silicon ditelluride (I-42d) by PET-MAD-S 1.6 (machine-learned potential) => atomic volume 34 A^3/atom